Within DFT (r2SCAN), Y6C3Cl5 (space group C2/m) is found to have a permittivity at 633 nm (ε1) of 6.5 and a permittivity at 633 nm (ε2) of 4.4.
Within DFT (r2SCAN), GePtY (space group Pnma, #62) is found to have an absorption of a small sphere in water (400 to 700 nm) of 16 μm²/μm³ and an absorption of a small sphere in water (700 to 1350 nm) of 7.9 μm²/μm³.